Within DD-PBE0 on HSE06 geometries, vanadium (V, which isn't a vacancy) on Zn's site in wurtzite ZnO (P63mc) (charge +1, spin 1, about C3v symmetry, nucleus: Zn with 4 O at 1.95 to 2.04 Å, 3.22 Å from the atom with the most spin, mean of 3 alike) (remark: the isotropic part lacks core polarization) is found to have an isotropic ⁶⁷Zn hyperfine coupling a of 2.53 MHz and an axial ⁶⁷Zn hyperfine coupling b (A∥ = a + 2b) of 0.21 MHz.